## magnesium zinc oxide Mg₃ZnO₄ (space group R3̄m, #166)
r2SCAN+rVV10 results
ρ: 4.50 g/cm³
energy relative to the most stable decomposition products: 20 meV/atom
cohesive energy per atom: 4.98 eV atom⁻¹